With HSE06-D3(BJ)//r2SCAN+rVV10, we obtain for the reaction InCH3(g) → InCH3* (adsorption of a growth species) on clean GaAs(001)-c(4×4)α (1.28 nm² cell) (remark: not checked against measurements; a bond of the slab itself opens) an adsorption energy (negative if bound) of -2.29 eV. With rev-vdW-DF2 on r2SCAN+rVV10 geometries, we obtain for one Ar atom on free-standing graphene with a four-atom hole (one C and its three neighbours) (remark: r2SCAN+rVV10 missed its lab check on the few such cases measured) an adsorption energy (in its physisorption well, negative if bound) of -0.097 eV. With rev-vdW-DF2//r2SCAN+rVV10, we obtain for the reaction InCH3(g) → InCH3* (adsorption of a growth species) on clean AlAs(110) surface (simulation cell of area 1.36 nm²) (remark: not checked against measurements) an adsorption energy (negative if bound) of -1.70 eV. Calculations on one H2 molecule on free-standing monolayer h-BN with a pyrene-shaped 16-atom pore (four fused rings) whose 10 edge atoms are each terminated by one H (the defect, once relaxed, is different on its two sides, one of which is termed upper) with RPBE-D3(0) on r2SCAN+rVV10 geometries (remark: r2SCAN+rVV10 missed its lab check on the few such cases measured) yield an adsorption energy (in its physisorption well on the upper side, negative if bound) of -0.107 eV. Calculations on the reaction AlCH3(g) → AlCH3* (adsorption of a growth species) on H/AlN(0001) (3/4 ML H, 1.00 nm² supercell) with ωB97M-V//r2SCAN+rVV10 (remark: not checked against measurements) yield an adsorption energy (negative if bound) of -2.99 eV. With RPBE-D3(0) on r2SCAN+rVV10 geometries, we obtain for one HF molecule on free-standing monolayer 1H-MoS2 with two S vacancies, one in each face at the closest possible separation (remark: r2SCAN+rVV10 missed its lab check on the few such cases measured; the molecule can also react with the sheet) an adsorption energy (in its physisorption well, negative if bound) of -0.227 eV. Calculations on Cl/W(110) (Cl at its most stable site, 1.8 atoms/nm²) with BEEF-vdW on rescaled rev-vdW-DF2 geometries (remark: the same calculation in rev-vdW-DF2 missed its lab check on pure metals) yield an adsorption energy (Cl taken from gaseous HCl minus ½ H2, negative if exothermic) of -1.76 eV. With HSE06-D3(BJ)//r2SCAN+rVV10, we obtain for the reaction As4(g) → As4* (adsorption of a growth species) on clean AlSb(110) (1.61 nm² cell) (remark: not checked against measurements) an adsorption energy (negative if bound) of -1.42 eV. Calculations on the reaction GaCl(g) → GaCl* (adsorption of a growth species) on clean GaSb(110) surface (surface supercell of 1.58 nm²) with RPBE//r2SCAN+rVV10 (remark: not checked against measurements) yield an adsorption energy (negative if bound) of -0.45 eV. With r2SCAN+rVV10, we obtain for the reaction GaH(g) → GaH* (adsorption of a growth species) on clean InN(10-10) surface (surface supercell of 1.61 nm²) (remark: not checked against measurements) an adsorption energy (negative if bound) of -3.05 eV. Calculations on atomic neon (one atom) on free-standing single-layer graphene with one V_C defect with r2SCAN+rVV10 (remark: r2SCAN+rVV10 missed its lab check on the few such cases measured) yield an adsorption energy (in its physisorption well, negative if bound) of -0.056 eV. Calculations on atomic Cl on the Si-terminated IrSi(011) surface (axes b < a < c, 1.3 Cl atoms/nm², most stable site) with BEEF-vdW on rescaled rev-vdW-DF2 geometries (remark: the same calculation in rev-vdW-DF2 missed its lab check on pure metals) yield an adsorption energy (Cl taken from gaseous HCl minus ½ H2, negative if exothermic) of -1.35 eV. Calculations on F/Nb(110) (F at its most stable site, 1.6 atoms/nm²) with RPBE on rescaled rev-vdW-DF2 geometries (remark: the same calculation in rev-vdW-DF2 missed its lab check on pure metals) yield an adsorption energy (F taken from gaseous HF minus ½ H2, negative if exothermic) of -1.71 eV. Calculations on O/Ir(100) (O at its most stable site, 1.7 atoms/nm²) with r2SCAN+rVV10 on rescaled rev-vdW-DF2 geometries (remark: the same calculation in rev-vdW-DF2 missed its lab check on pure metals; the real surface reconstructs, unlike this one) yield an adsorption energy (O taken from gaseous H2O minus H2, negative if exothermic) of 0.43 eV. With rev-vdW-DF2, we obtain for Cl* on Al-terminated Al3Ti(110) (Cl at its most stable site, 1.4 atoms/nm²) (remark: this method missed its lab check on pure metals) an adsorption energy (Cl taken from gaseous HCl minus ½ H2, negative if exothermic) of -1.36 eV. With r2SCAN+rVV10 on rescaled rev-vdW-DF2 geometries, we obtain for atomic P on the N-terminated ε-TaN(10-11) surface (1.2 P atoms/nm², most stable site) (remark: the same calculation in rev-vdW-DF2 missed its lab check on pure metals) an adsorption energy (P taken from gaseous PH3 minus 3/2 H2, negative if exothermic) of -2.13 eV.